Simulation summary

CuGaHfSe₃ (space group #63) / HSE06 / theoretical minimum vertical gap between the valence and conduction bands: 1.28 eV / theoretical band gap with SOC: 1.17 eV / theoretical SOC-corrected minimum direct gap: 1.21 eV
RbHg₂InTe₄ (space group #23) / r2SCAN+rVV10 / theoretical minimum vertical gap between the valence and conduction bands: 1.55 eV / theoretical band gap with SOC: 1.35 eV
KCu₂TcBr₈ (space group #2) / HSE06 / theoretical minimum vertical gap between the valence and conduction bands: 0.91 eV
Ba₃Mo₂O₆N₂ (space group #166) / HSE06 / theoretical minimum vertical gap between the valence and conduction bands: 4.50 eV / theoretical band gap with SOC: 4.33 eV
Ag₄InF₇ (space group #2) / HSE06 / theoretical minimum vertical gap between the valence and conduction bands: 1.88 eV / theoretical band gap with SOC: 1.85 eV
AgSbF₆ (space group #163) / HSE06 / theoretical minimum vertical gap between the valence and conduction bands: 3.80 eV / theoretical band gap with SOC: 3.70 eV / theoretical SOC-corrected minimum direct gap: 3.70 eV
Ba₂MgSb₂ (space group #72) / HSE06 / theoretical minimum vertical gap between the valence and conduction bands: 1.17 eV / theoretical band gap with SOC: 1.05 eV / theoretical SOC-corrected minimum direct gap: 1.15 eV
Ba₂SrO₃ (space group #71) / GW (G₀W₀@r2SCAN) / theoretical minimum vertical gap between the valence and conduction bands: 4.14 eV / quasiparticle residue at the top of the valence band: 0.76 / Z_CBM: 0.84 / theoretical band gap with SOC: 4.12 eV / theoretical SOC-corrected minimum direct gap: 4.12 eV
SrCoPoO5 (space group C2/c) / HSE06 / theoretical minimum vertical gap between the valence and conduction bands: 0.95 eV / theoretical band gap with SOC: 0.93 eV
K₃PuF₆ (space group #14) / HSE06 / theoretical minimum vertical gap between the valence and conduction bands: 3.69 eV
CaTmCuSe3 (space group Cmcm) / HSE06 (remark: 4f levels left out) / theoretical minimum vertical gap between the valence and conduction bands: 2.15 eV
SrVO₂(SeO₃)F (space group #61) / HSE06 / theoretical minimum vertical gap between the valence and conduction bands: 4.49 eV / theoretical band gap with SOC: 4.49 eV
Tl2ReCl2F4 (space group C2/m) / HSE06 / theoretical minimum vertical gap between the valence and conduction bands: 3.41 eV
K₃Ce₃PaS₈ (space group #166) / HSE06 / theoretical minimum vertical gap between the valence and conduction bands: 1.75 eV
Ca₂ScNpN₄ (space group #10) / r2SCAN / theoretical minimum vertical gap between the valence and conduction bands: 0.16 eV / theoretical band gap with SOC: 0.00 eV
Ra2NdCu2NbO8 (space group P4/mmm) / HSE06 (remark: 4f levels left out) / theoretical minimum vertical gap between the valence and conduction bands: 2.93 eV / theoretical band gap with SOC: 2.48 eV
Ba₂MnReO₆ (space group #225) / HSE06 / theoretical minimum vertical gap between the valence and conduction bands: 1.20 eV
BiF₃ (space group #194) / HSE06 / theoretical minimum vertical gap between the valence and conduction bands: 6.79 eV / theoretical band gap with SOC: 5.70 eV / theoretical SOC-corrected minimum direct gap: 5.72 eV
HfTeSe₄ (space group #12) / HSE06 / theoretical minimum vertical gap between the valence and conduction bands: 1.02 eV / theoretical band gap with SOC: 0.86 eV / theoretical SOC-corrected minimum direct gap: 0.86 eV
RbMnCl₂F (space group #123) / HSE06 / theoretical minimum vertical gap between the valence and conduction bands: 5.69 eV
CsKTcI₆ (space group #149) / HSE06 / theoretical minimum vertical gap between the valence and conduction bands: 2.23 eV
TlLuS2 (space group P63/mmc) / r2SCAN+rVV10 / theoretical minimum vertical gap between the valence and conduction bands: 2.63 eV / theoretical band gap with SOC: 1.12 eV
K3TlCl6 (space group P21/c) / HSE06 / theoretical minimum vertical gap between the valence and conduction bands: 4.00 eV / theoretical band gap with SOC: 3.95 eV / theoretical SOC-corrected minimum direct gap: 4.00 eV
Rb2LaHgF8 (space group P-1) / HSE06 / theoretical minimum vertical gap between the valence and conduction bands: 2.57 eV / theoretical band gap with SOC: 2.14 eV
BaPb2MnSe4 (space group Cmcm) / r2SCAN+rVV10 / theoretical minimum vertical gap between the valence and conduction bands: 1.30 eV / theoretical band gap with SOC: 0.77 eV
Na3DyI6 (space group C2) / r2SCAN+rVV10 (remark: 4f levels left out) / theoretical minimum vertical gap between the valence and conduction bands: 3.77 eV / theoretical band gap with SOC: 3.36 eV / theoretical SOC-corrected minimum direct gap: 3.58 eV
TlAgCeCl₆ (space group #163) / HSE06 / theoretical minimum vertical gap between the valence and conduction bands: 1.74 eV / theoretical band gap with SOC: 1.57 eV / theoretical SOC-corrected minimum direct gap: 1.57 eV
LaPuO₂I₂ (space group #99) / r2SCAN+rVV10 / theoretical minimum vertical gap between the valence and conduction bands: 0.48 eV / theoretical band gap with SOC: 0.45 eV
Zr₂Pt₂GaSb (space group #122) / GW (G₀W₀@r2SCAN) / theoretical minimum vertical gap between the valence and conduction bands: 1.35 eV / quasiparticle residue at the top of the valence band: 0.77 / Z_CBM: 0.77 / theoretical band gap with SOC: 1.22 eV / theoretical SOC-corrected minimum direct gap: 1.22 eV
Rb₂SmInI₆ (space group #146) / HSE06 (remark: 4f levels left out) / theoretical minimum vertical gap between the valence and conduction bands: 3.07 eV
AgCuF₃ (space group #15) / HSE06 / theoretical minimum vertical gap between the valence and conduction bands: 3.86 eV
Sr2Ag2ZrS5 (space group C2/m) / HSE06 / theoretical minimum vertical gap between the valence and conduction bands: 1.47 eV / theoretical band gap with SOC: 1.16 eV